With optB88-vdW//rev-vdW-DF2, we obtain for CH2OH adsorbed on ethylbenzene-precovered Mo(110) (1.7 PhEt/nm²) (1.75 nm² cell, PhEt: ethylbenzene) (remark: the same calculation in rev-vdW-DF2 missed its lab check on clean surfaces; the search may have missed a lower arrangement of the layer; the clean surface's cell may differ in width) a change in adsorption energy relative to the clean surface (positive = weaker binding) of 0.12 eV.
With RPBE//rev-vdW-DF2, we obtain for atomic H adsorbed on Ru/Si-terminated CsCl-type RuSi(110) precovered with 1.2 dmbd per nm² (1.7 nm² cell, dmbd: 2,3-dimethylbutadiene) (remark: the same calculation in rev-vdW-DF2 missed its lab check on clean surfaces; the clean surface's cell may differ in width) a change in adsorption energy relative to the clean surface (positive = weaker binding) of -0.15 eV.
With optB88-vdW//rev-vdW-DF2, we obtain for Al(CH3)3 adsorbed on Al-terminated RuAl(100) precovered with 1.2 (EtCp) per nm² (1.61 nm² cell) (remark: the same calculation in rev-vdW-DF2 missed its lab check on clean surfaces; the search may have missed a lower arrangement of the layer; the clean surface's cell may differ in width) a change in adsorption energy relative to the clean surface (positive = weaker binding) of -0.01 eV.
Calculations on adsorbed CO2 on Ru(0001) with preadsorbed O at 11.8 atoms/nm² (1.02 nm² cell) with rev-vdW-DF2 (remark: this method missed its lab check on clean surfaces; it binds differently on the clean surface) yield a change in adsorption energy relative to the clean surface (positive = weaker binding) of 0.29 eV.
Calculations on Ni(iPr-amd)2 adsorbed on Al/Ni-terminated NiAl(110) precovered with 7.3 CH3 per nm² (1.64 nm² cell, iPr-amd: N,N'-diisopropylacetamidinate) with optB88-vdW//rev-vdW-DF2 (remark: the same calculation in rev-vdW-DF2 missed its lab check on clean surfaces; it binds differently on the clean surface) yield a change in adsorption energy relative to the clean surface (positive = weaker binding) of 0.92 eV.
Calculations on H2 adsorbed on the (111) face of iridium with an existing adlayer of 1.9 acac/nm² (1.61 nm² cell, acac: acetylacetonate) with rev-vdW-DF2 (remark: this method missed its lab check on clean surfaces; an adsorbed state may be short-lived; the clean surface's cell may differ in width) yield a change in adsorption energy relative to the clean surface (positive = weaker binding) of -0.05 eV.
Calculations on TiI4 adsorbed on Si-terminated C54 TiSi2(111) with 8.8 × 10¹⁴ atoms/cm² of predeposited Si (1.36 nm² cell) with rev-vdW-DF2 (remark: this method missed its lab check on clean surfaces; an adsorbed state may be short-lived) yield a change in adsorption energy relative to the clean surface (positive = weaker binding) of 0.57 eV.
Calculations on SiH4 adsorbed on the Cp-precovered, Ni/Si-terminated NiSi(111) surface (1.9 Cp/nm²) (1.54 nm² cell) with rev-vdW-DF2 (remark: this method missed its lab check on clean surfaces; the clean surface's cell may differ in width) yield a change in adsorption energy relative to the clean surface (positive = weaker binding) of 0.01 eV.
Calculations on atomic H coadsorbed with Cp on Rh(111) (Cp preadsorbed at 1.3 per nm²) (1.57 nm² cell) with RPBE//rev-vdW-DF2 (remark: the same calculation in rev-vdW-DF2 missed its lab check on clean surfaces; the clean surface's cell may differ in width) yield a change in adsorption energy relative to the clean surface (positive = weaker binding) of 0.00 eV.
With optB88-vdW//rev-vdW-DF2, we obtain for Co(CH2CHCH2)(CO)2 on Co/Si-terminated CoSi(100) with 3.8 preadsorbed CO per nm² (1.56 nm² cell) (remark: the same calculation in rev-vdW-DF2 missed its lab check on clean surfaces; an adsorbed state may be short-lived; the clean surface's cell may differ in width) a change in adsorption energy relative to the clean surface (positive = weaker binding) of -0.09 eV.
With RPBE//rev-vdW-DF2, we obtain for adsorbed H2 on Al3Sc(111) (mixed Al/Sc termination, Al precoverage 13.8 nm⁻²) (1.16 nm² cell) (remark: the same calculation in rev-vdW-DF2 missed its lab check on clean surfaces; it binds differently on the clean surface) a change in adsorption energy relative to the clean surface (positive = weaker binding) of 0.09 eV.
With rev-vdW-DF2, we obtain for SiH3CH3 adsorbed on Si-terminated IrSi(011) (axes b < a < c) precovered with 3.2 (Cp) per nm² (1.57 nm² cell) (remark: this method missed its lab check on clean surfaces; it may split as it lands; the clean surface's cell may differ in width) a change in adsorption energy relative to the clean surface (positive = weaker binding) of 0.08 eV.
With optB88-vdW//rev-vdW-DF2, we obtain for Si3H8 adsorbed on the Si-terminated TaSi2(10-12) surface pre-covered by 9.2 Cl nm⁻² (1.53 nm² cell) (remark: the same calculation in rev-vdW-DF2 missed its lab check on clean surfaces; the surface itself rearranges; it may split as it lands; an adsorbed state may be short-lived; may include a further rebuilding of the surface; the layer is metastable; it binds differently on the clean surface) a change in adsorption energy relative to the clean surface (positive = weaker binding) of 0.48 eV.
Calculations on Si2H6 adsorbed on the Si-terminated NbSi2(10-12) surface pre-covered by 5.2 I nm⁻² (1.53 nm² cell) with r2SCAN+rVV10//rev-vdW-DF2 (remark: the same calculation in rev-vdW-DF2 missed its lab check on clean surfaces; the surface itself rearranges; an adsorbed state may be short-lived; it may split as it lands; it binds differently on the clean surface) yield a change in adsorption energy relative to the clean surface (positive = weaker binding) of 0.57 eV.
Calculations on Cu(dmap)2 adsorbed on Al-terminated θ-CuAl2(001) precovered with 21.9 Cu per nm² (1.83 nm² cell, dmap: 1-dimethylamino-2-propoxide) with RPBE//rev-vdW-DF2 (remark: the same calculation in rev-vdW-DF2 missed its lab check on clean surfaces; the surface itself rearranges; a bond is so stretched that an adsorbate may be little more than its pieces; the layer has a lower arrangement that the search missed; the layer is metastable; it binds differently on the clean surface) yield a change in adsorption energy relative to the clean surface (positive = weaker binding) of 0.86 eV.